Simulation summary

BiSbOS2 in Cmc21 by GW (G0W0 from r²SCAN) => E_onset (α = 10 μm⁻¹) 2.561 eV, R at 589 nm 31.95 %, refractive index n (λ = 589 nm) 3.595, k at 589 nm 0.134, refractive index n (λ = 193 nm) 1.497, k at 193 nm 2.257
KNaCdPbS4 in C2 by HSE06 hybrid DFT => E_onset (α = 10 μm⁻¹) 2.790 eV, R at 589 nm 18.42 %, refractive index n (λ = 589 nm) 2.504, k at 589 nm 0.000, refractive index n (λ = 193 nm) 2.046, k at 193 nm 1.338